First-principles data

crystal, case, theory, remark, result
amorphous In-Ga-Zn oxide (In:Ga:Zn = 2:1:2), "O atom (bonded to 4 In; 3.62 Å from the defect) at an O vacancy (charge +2; the missing O was bonded to 2 In, 1 Ga and 1 Zn; nearest metals Zn at 2.0 Å, Ga at 2.4 Å, In at 2.4 Å, In at 2.4 Å and Zn at 3.2 Å)", LAK on r2SCAN geometries, such values missed their lab check; a learned potential made the glass; includes a lasting rearrangement of the glass, quadrupole coupling C_Q of ¹⁷O -0.64 MHz
"TiN (100), bare", "bis(ethylcyclopentadienyl)ruthenium adsorbed on a full inhibitor layer of butylamine (bound by BuNH2 → C4H10N* + ½ H2; 5.6 per nm²), A = 1.78 nm², P = 10 Pa", transition-state theory on rev-vdW-DF2//r2SCAN+rVV10, not checked against measurements; its electronic state is in doubt; with estimated vibrations, "log10 of the equilibrium fractional coverage by the intact molecule, ignoring reactions (250 °C) -11.1"
clean ruthenium (0001) surface, "reaction [C4H9S]* + CoCp(CO)2 → C5H5* + [C4H9S]Co(CO)2 (CoCp(CO)2 = dicarbonyl(cyclopentadienyl)cobalt) at a full inhibitor layer of butanethiol (bound by BuSH → C4H9S* + ½ H2; 5.7 per nm²), A = 1.57 nm², P = 10 Pa", transition-state theory on r2SCAN+rVV10, "not checked against measurements; a higher saddle may lie on the way; an inhibitor lifts off the surface, over an unknown barrier; from a constrained structure, not a true saddle; includes a rearrangement of the surface; other bonds change too; the products lie above the transition state; the top may be a constrained point on the way into the layer; with estimated vibrations", Arrhenius activation energy of the reaction from the adsorbed state (250 °C) 2.34 eV; log10 of the prefactor of the reaction from the adsorbed state in s⁻¹ (250 °C) 11.6; log10 of the rate constant of the reaction from the adsorbed state in s⁻¹ (250 °C) -10.9; log10 of the reaction probability per collision (250 °C) -25.3
gas-phase dissociation Rh(OMe)3 → Rh(OMe)2 + OCH3, -, B2GP-PLYP-D3(BJ)//ωB97X-D3(BJ), not checked against measurements, bond dissociation energy at 0 K 2.48 eV
gas-phase oxidative addition Ru(Me-amd)2(CO) + NH3 → RuH(Me-amd)2(NH2)(CO), "Me-amd: N,N'-dimethylacetamidinate", ωB97M-V//ωB97X-D3(BJ), this method missed its lab check on activation energies, "activation enthalpy at 298 K (from separated reactants, singlet path) 89.0 kJ/mol"
Cl-covered Ge(110), "reaction GeH4(g) + Cl* → GeH3* + HCl(g) (exchange with a surface group; the two bonds swap partners) at a surface Ge atom, 1.36 nm² cell", HSE06-D3(BJ)//r2SCAN+rVV10, not checked against measurements; includes the strain of a crowded layer, adsorption energy before reaction (negative if bound) -0.18 eV; reaction energy (from the separated reactants to the separated products) -0.09 eV
β-Si3N4, "Be substitutional on Si (BeSi), net charge -2 e", GGA-PBEsol, -, distance from Be to N (the nearest N) 1.73 Å; stretching force constant between Be and N (the nearest N) 4.6 eV/Å²; distance from Be to N (the 2nd to 4th nearest N) 1.75 Å; stretching force constant between Be and N (the 2nd to 4th nearest N) 3.9 eV/Å²
gas-phase dissociative ionization e⁻ + TaEtCl3 → TaEtCl2⁺ (rearranged) + Cl + 2 e⁻, -, PBE0-D3(BJ)//ωB97X-D3(BJ), not checked against measurements, thermochemical threshold energy at 0 K 11.26 eV
clean molybdenum (110) surface, "reaction MoO2Cl2 → MoO2Cl* + Cl* at a full inhibitor layer of methanesulfonic acid (bound by MeSO3H → CH3SO3* + ½ H2; 5.9 per nm²), less one molecule per cell,, slab cell with a surface area of 1.54 nm²", optB88-vdW//r2SCAN+rVV10, "not checked against measurements; its electronic state is in doubt; the inhibitors move aside, over an unknown barrier; the reference layer relaxed to a lower form", transition-state energy (relative to the separated reactants) -0.72 eV; activation barrier (from the adsorbed state) 0.60 eV
Re (single atom) / free-standing pristine 1L 1H-NbS2, -, rev-vdW-DF2, the same calculation in r2SCAN+rVV10 missed its lab check; a second code binds it more weakly, "binding energy (at its deepest site, against the free atom, positive if bound) 6.71 eV; energy relative to the free atom (at the transition state for passing through) -4.11 eV"
one Bi atom on suspended single-layer 1H-WS2 containing one W vacancy, -, rev-vdW-DF2 on r2SCAN+rVV10 geometries, the same calculation in r2SCAN+rVV10 missed its lab check, "binding energy (at its deepest site, against the free atom, positive if bound) 3.02 eV; energy relative to the free atom (at the transition state for passing through) -0.98 eV; energy relative to an adatom on the pristine sheet (at its deepest site) -2.70 eV; energy relative to an adatom on the pristine sheet (at the transition state for passing through) -0.65 eV"
PF surface species on NiSi(010) with Ni and Si in the outermost layer (axis lengths b < a < c), -, optB88-vdW//rev-vdW-DF2, the same calculation in rev-vdW-DF2 missed its lab check, "formation energy (against HF(g), PH3(g) and H2(g)) -1.63 eV"